crystal, space group, system, functional, remark, result, expt.
In3Te4, R-3m, "Br substituting for Te (3-fold site), 1 in 16", HSE06+D3(BJ), doubtful, density of states within about 0.4 eV of the Fermi level 0.200 states/eV per atom, -
Ga2BP3, P3m1, "neutral B vacancy (site 1 of 2), 48-atom cell, from the pure elements", PBEsol, doubtful, formation energy 1.50 eV, -
Al2O3, P21/c, "(010) slab, thickness t = 18.0 Å", HSE06, -, electron affinity 3.54 eV, Al2O3 (amorphous): electron affinity 3 eV
PtSe, P42/m, "neutral point defect Pt(i), in the platinum-rich limit, using a cell of 32 atoms", PBEsol, -, formation energy 2.80 eV, -
BaSrCl4, R-3m, "I substituting for Cl (10-fold site), 1 in 16", rSCAN, -, calculated widest gap near the Fermi level 5.288 eV; calculated gap between filled and empty levels 5.288 eV, -
Y3Te2S2, P-1, "neutral Y vacancy (next to 4 S and 2 Te), 35-atom cell, from the pure elements", LDA, doubtful: it includes the strain energy of another functional's geometry, formation energy 3.08 eV, -
CaNiIn2, Cmcm, "(001) surface, 7.5 Å film", MACE-MPA-0 (machine-learned potential), -, surface energy 0.91 J/m², -
α-Zn3BPO7, -, "point defect Cd(Zn) (site 1 of 3), on 1 of 12 sublattice sites", HSE06, -, calculated widest gap near the Fermi level 5.084 eV; calculated gap between filled and empty levels 5.084 eV, -